| Compound | Symmetry | Method | Result |
|---|---|---|---|
| W2Be2C3 | P63/mmc, hexagonal | DFT-r2SCAN | G 279.3 GPa; elastic modulus (E) 650 GPa |
| Al2VO4 | Pma2 | r2SCAN+U | stabilisation energy of spiral magnetic order with respect to the lowest-energy collinear order 5.3 meV per magnetic atom; turn angle per unit length of the magnetic spiral 248 ° per nm; pitch length of the magnetic spiral 15 Å; spin-spiral turn angle between the closest neighbors that turn, measured from collinear alignment 36 degrees |